Calculated properties

amorphous Si$_{3}$N$_{4}$ surface with 4.3 NH$_{2}$ nm⁻² and 4.3 NH nm⁻², reaction N-H* + AlH3(NMe3) → N-AlH2(NMe3)* + H2 (AlH3(NMe3) = trihydrido(trimethylamine)aluminium), 1.16 nm² cell; r2SCAN+rVV10 (remark: one patch of a glass that a learned potential made; the slab has a lower form); H-H separation at the saddle point (bond formed in the reaction) 1.05 Å; Al–N separation at the saddle point for the bond that forms 2.02 Å; d$_{TS}$(N–H) of the bond cleaved in the reaction 1.32 Å; d$_{TS}$(Al–H) of the bond cleaved in the reaction 1.86 Å; lower limit of the transition-state imaginary frequency 1193 cm^-1
otherwise clean Si(001)-2×1, with its top layer of Ge, reaction SiH2* → Si* + H2(g) (elimination from an adsorbed fragment; the group's H leaves with one of its own H atoms) bridging neighbouring atoms of two dimers in one row (Ge and Ge), 2.36 nm² cell; r2SCAN+rVV10 (remark: the reference surface relaxed to a lower form); transition-state interatomic distance of the H–H bond made in the reaction 1.08 Å; transition-state interatomic distance of the Si–H bond broken in the reaction, smaller of two values 1.59 Å; R(Si-H) in the transition-state geometry, longer of the two bonds broken 1.64 Å; lower limit of the transition-state imaginary frequency 1018 cm^-1
otherwise Cl-terminated Ge(001)-(2×1), reaction H* + H* → H2(g) (recombinative desorption) at the two atoms of one dimer (Ge-H and Sn-H), 2.56 nm² cell; r2SCAN+rVV10 (remark: the surface rearranged as it relaxed); transition-state interatomic distance of the H–H bond made in the reaction 1.18 Å; TS bond length of the Ge–H bond that is cleaved 1.66 Å; TS bond length of the Sn–H bond that is cleaved 2.43 Å; lower limit of the transition-state imaginary frequency 1247 cm^-1
H-passivated Si(001)-(2×1) with +1.5% biaxial in-plane strain, reaction H* + H* → H2(g) (recombinative desorption) at neighbouring atoms of two dimers in one row (Si-H and Si-H), 2.44 nm² cell; r2SCAN+rVV10; transition-state interatomic distance of the H–H bond made in the reaction 0.81 Å; transition-state interatomic distance of the Si–H bond broken in the reaction, smaller of two values 2.22 Å; R(Si-H) in the transition-state geometry, longer of the two bonds broken 2.24 Å; lower limit of the transition-state imaginary frequency 397 cm^-1
α-cristobalite SiO2(101) with 4.9 single silanols per nm², reaction O-SiHMe2* + H → O-SiHMe(CH2)* + H2 (hydrogen abstraction by a radical; following O-H* + SiH2Me2 → O-SiHMe2* + H2; the grafted Si is bonded to one O of the surface), 1.63 nm² cell; r2SCAN+rVV10; H-H distance at the transition state (a bond that the reaction forms) 0.92 Å; TS bond length of the scissile C-H bond 1.37 Å; lower limit of the transition-state imaginary vibrational frequency 1113 cm^-1
otherwise clean Si(001)-2×1 in which one C atom replaces the first atom's dimer partner, reaction H* + H* → H2(g) (recombinative desorption) at neighbouring atoms of two dimers in one row (Si-H and Si-H), 2.36 nm² cell; r2SCAN+rVV10; transition-state interatomic distance of the H–H bond made in the reaction 0.94 Å; transition-state interatomic distance of the Si–H bond broken in the reaction, smaller of two values 1.89 Å; R(Si-H) in the transition-state geometry, longer of the two bonds broken 1.95 Å; lower limit of the transition-state imaginary frequency 539 cm^-1
otherwise clean Ge(111)2×2 with adatoms, reaction H* + H* → H2(g) (recombinative desorption) at an adatom and the nearest rest atom (Ge-H and Ge-H), 1.66 nm² cell; r2SCAN+rVV10 (remark: other bonds change too); transition-state interatomic distance of the H–H bond made in the reaction 0.88 Å; transition-state interatomic distance of the Ge–H bond broken in the reaction, smaller of two values 1.90 Å; R(Ge-H) in the transition-state geometry, longer of the two bonds broken 2.00 Å; lower limit of the transition-state imaginary frequency 138 cm^-1
AlN(0001):H, reaction NH3(g) + H* → NH2* + H2(g) (exchange with a surface group; the molecule's H atom bonds to the surface group's H atom, and the rest of the molecule stays on the surface) at a surface Al atom, H on three top atoms in four, 1.00 nm² cell; r2SCAN+rVV10; transition-state interatomic distance of the H–H bond made in the reaction 0.77 Å; TS bond length of the N–H bond that is cleaved 2.19 Å; TS bond length of the Al–H bond that is cleaved 2.03 Å; lower limit of the transition-state imaginary frequency 135 cm^-1